Simulation summary

Calculations on the band of the antisymmetric N-C stretch of CH3 bonded to N (2 modes per cell) at the reacting site after the step Hf-O-H* + Hf(NMe2)4 → Hf-O-Hf(NMe2)3* + HNMe2 (earlier: HfCl4 binds at O-H and loses Cl as HCl, then H2O replaces the grafted group's Cl with OH, releasing HCl (three times)) on (101) surface of α-cristobalite SiO₂ with 4.9 Q³ silanols/nm² (A_cell = 1.6 nm²) with r2SCAN+rVV10 (remark: not checked against measurements; the product may have lower forms) yield an infrared intensity (per cell, field normal to the surface) of 16 km/mol.

With r2SCAN+rVV10, we obtain for the band of the Si-N stretch of NH bonded to two Si (mixed with the Si-F stretch of F bonded to Si; one mode per cell) on amorphous Si3N4 with 4.3 F and 4.3 NH per nm² (A_cell = 1.2 nm²) (remark: not checked against measurements; one small patch, and a learned potential made the glass) an infrared intensity (per cell, field normal to the surface) of 22 km/mol.

With GGA-PBEsol, we obtain for the band of the Si-H stretch of SiH bonded to three Si (one mode per cell) at the reacting site before the step Si-H* + SiPh(OMe)3 → Si-SiPh(OMe)2* + MeOH on (2×1)-reconstructed Si(100) surface with each dimer atom capped by a single H (A_cell = 1.2 nm²) (remark: not checked against measurements) an infrared intensity (per cell, field normal to the surface) of 14 km/mol.